formula & symmetry & method & formation energy from the elements [eV/atom] \\
\hline
GaNb4Se8 & R3m & r²SCAN & -0.98 \\
CsCaDySe3 & P21/c & r²SCAN & -2.09 \\